DFT results

Task: estimate the r2SCAN+rVV10 result for an MFM capacitor at V = 0 (film: Pca21 Hf0.5Zr0.5O2 (001), both electrodes: Mo (110)) (8-cation-plane film, ordered cation arrangement, bcc Mo electrodes strained in-plane to match the film, sharp interfaces, single domain, P referenced to the cubic fluorite phase and pointing up, O interstitial between cation planes 3 and 4 counted from the bottom, 1 per 79 Å², charge-neutral supercell) (remark: not checked against measurements).
Answer: shortest relaxed O–Zr distance from the added O 2.14 Å, distance from the added O to the nearest O (after relaxation) 1.45 Å and shortest relaxed O–Hf distance from the added O 2.08 Å